Computed values

Formula; Symmetry; Theory; Refractive index at 589 nm with excitons
MgC₂ (magnesium acetylide); P4₂/mnm; HSE06+BSE; 2.105
Zn₃CdS₄; P-43m; HSE06+BSE; 2.573
ZrTiGe₂O₈; Immm; G0W0+BSE; 2.237
LiGaSe2; I-42d; HSE06+BSE; 2.650